Simulation summary

Calculations on ordered BaAu3Si0.5Ge0.5 (P4mm, tetragonal) with r2SCAN+D3(BJ) (remark: doubtful: it includes the strain energy of another functional's geometry) yield a ΔE_mix vs. P4/nmm BaAu3Ge and P4/nmm BaAu3Si of -0.963 meV per atom.